Calculations on tetragonal LaNi4Si2 (101) (I4/mcm, #140) (7.7 Å film) with r2SCAN+rVV10 yield an electron work function of 3.64 eV.